{"compound": "wurtzite-type CoO(0001) surface with a bridging OH coverage of 5.7 nm⁻² (model of the native oxide of Co)", "system": "tetrakis(dimethylamido)hafnium adsorbed on a full inhibitor layer of bis(dimethylamino)dimethylsilane (bound by SiMe2(NMe2)2 + H* → SiC4H12N* + C2H7N; 2.8 per nm²), supercell area of 1.40 nm²", "method": "HSE06-D3(BJ)//r2SCAN+rVV10", "remark": "not checked against measurements", "molecular adsorption energy (negative if bound) [eV]": -0.67}
{"compound": "TiN(111) capped with a complete NH layer in place of the next N layer", "system": "bis(cyclopentadienyl)ruthenium adsorbed, supercell area of 0.93 nm²", "method": "optB88-vdW//r2SCAN+rVV10", "remark": "not checked against measurements", "molecular adsorption energy (negative if bound) [eV]": -0.71}
{"compound": "GaN(0001) with every outermost Ga atom capped, 75% by OH and 25% by H2O", "system": "bis(ethylcyclopentadienyl)ruthenium adsorbed, supercell area of 1.05 nm²", "method": "HSE06-D3(BJ)//r2SCAN+rVV10", "remark": "not checked against measurements; the polar slab has an unscreened field; the slab has a lower form", "molecular adsorption energy (negative if bound) [eV]": -0.85}
{"compound": "clean amorphous HfO2", "system": "tricarbonyl(2,3-dimethylbutadiene)ruthenium adsorbed, supercell area of 1.19 nm²", "method": "optB88-vdW//r2SCAN+rVV10", "remark": "not checked against measurements; one patch of a glass that a learned potential made", "molecular adsorption energy (negative if bound) [eV]": -1.30}
{"compound": "(0001) face of ruthenium with atomic oxygen adsorbed in one of every four hcp hollows (2×2 periodicity)", "system": "HfCl4 adsorbed on a full inhibitor layer of butanethiol (bound by BuSH → C4H9S* + ½ H2; 5.7 per nm²), less one molecule per cell,, supercell area of 1.76 nm²", "method": "optB88-vdW//r2SCAN+rVV10", "remark": "not checked against measurements; the reference layer relaxed to a lower form", "molecular adsorption energy (negative if bound) [eV]": -0.51}
{"compound": "amorphous Si2N2O surface terminated with 1.7 NH2, 3.4 OH and 3.4 NH groups per nm²", "system": "tetrakis(dimethylamido)hafnium adsorbed on a full inhibitor layer of (dimethylamino)trimethylsilane (bound by SiMe3(NMe2) + H* → SiC3H9* + C2H7N; 2.5 per nm²), supercell area of 1.18 nm²", "method": "r2SCAN+rVV10", "remark": "not checked against measurements; one patch of a glass that a learned potential made; the slab has a lower form", "molecular adsorption energy (negative if bound) [eV]": -0.69}
{"compound": "amorphous Al2O3 with 7.2 OH per nm²", "system": "trimethylindium adsorbed on a full inhibitor layer of aniline (bound by aniline + OH* → C6H6N* + H2O; 4.5 per nm²), less one molecule per cell,, 1.11 nm² cell", "method": "rev-vdW-DF2//r2SCAN+rVV10", "remark": "not checked against measurements; one patch of a glass that a learned potential made; the slab has a lower form", "molecular adsorption energy (negative if bound) [eV]": -0.97}
{"compound": "non-crystalline SiO2 with 4.1 surface OH groups per square nanometer", "system": "HfCl4 adsorbed on a full inhibitor layer of (dimethylamino)dimethyl(octyl)silane (bound by SiMe2(nOct)(NMe2) + H* → SiC10H23* + C2H7N; 2.8 per nm²), less one molecule per cell,, supercell area of 1.45 nm²", "method": "rev-vdW-DF2//r2SCAN+rVV10", "remark": "not checked against measurements; one patch of a glass that a learned potential made; the reference layer relaxed to a lower form; the slab has a lower form", "molecular adsorption energy (negative if bound) [eV]": -0.73}
{"compound": "W(110) (clean surface)", "system": "bis(ethylbenzene)molybdenum adsorbed on a full inhibitor layer of aniline (bound by aniline → C6H6N* + ½ H2; 2.7 per nm²), supercell area of 1.48 nm²", "method": "r2SCAN+rVV10", "remark": "not checked against measurements; a structure isn't fully relaxed", "molecular adsorption energy (negative if bound) [eV]": -0.99}
{"compound": "La2O3(0001) (hexagonal, hydroxylated, 10.0 OH/nm²)", "system": "MoO2Cl2 adsorbed on a full inhibitor layer of aniline (bound by aniline + OH* → C6H6N* + H2O; 3.3 per nm²), less one molecule per cell,, supercell area of 1.20 nm²", "method": "rev-vdW-DF2//r2SCAN+rVV10", "remark": "not checked against measurements; includes a rearrangement of the surface; the slab has a lower form; the surface has many forms, and lower ones may exist", "molecular adsorption energy (negative if bound) [eV]": -1.36}
{"compound": "amorphous MoO3 with 4.1 OH per nm² (a model of molybdenum's native oxide)", "system": "MoO2Cl2 adsorbed on a full inhibitor layer of bis(dimethylamino)dimethylsilane (bound by SiMe2(NMe2)2 + H* → SiC4H12N* + C2H7N; 2.0 per nm²), 1.46 nm² cell", "method": "HSE06-D3(BJ)//r2SCAN+rVV10", "remark": "not checked against measurements; one patch of a glass that a learned potential made", "molecular adsorption energy (negative if bound) [eV]": -0.76}
{"compound": "bare (010) surface plane of NiSi (Pnma indexing, shortest cell edge along b)", "system": "bis(ethylcyclopentadienyl)ruthenium adsorbed on a full inhibitor layer of (dimethylamino)trimethylsilane (bound by SiMe3(NMe2) → SiC5H14N* + ½ H2; 0.9 per nm²), supercell area of 1.13 nm²", "method": "rev-vdW-DF2//r2SCAN+rVV10", "remark": "not checked against measurements; the slab has a lower form", "molecular adsorption energy (negative if bound) [eV]": -1.09}